First-principles data

Task: estimate the optB88-vdW//rev-vdW-DF2 result for CH3 adsorbed on Ru(0001) precovered with 1.3 hfac per nm² (1.59 nm² cell, hfac: hexafluoroacetylacetonate) (remark: the same calculation in rev-vdW-DF2 missed its lab check on clean surfaces).
Answer: ΔE_ads (negative for stable adsorption) -2.45 eV

Task: estimate the DD-PBE0 on HSE06 geometries result for a pair made of nitrogen-site phosphorus and nitrogen-site phosphorus in gallium(III) nitride (GaN) (charge +1, spin 1/2, about Cs symmetry, nucleus: Ga with 4 N at 1.93 to 1.95 Å, 5.04 Å from the atom with the most spin, mean of 2 alike) (remark: this charge is never the stable one).
Answer: e²qQ/h for ⁶⁹Ga -5.51 MHz and spin-up minus spin-down electron count in the atom's Voronoi cell 0.004 electrons